| Compound | Theory | Remark | Relative stability of substitutional Zr (energy above the lowest-energy Zr state there) [eV] | Energy of the Zr–vacancy pair on the Rh lattice sites above the Zr ground-state configuration there [eV] |
|---|---|---|---|---|
| Zr diffusion along the Σ11 (113)[1-10] symmetric tilt grain boundary in fcc Rh | r2SCAN | this method missed its lab check | 0.00 | 0.78 |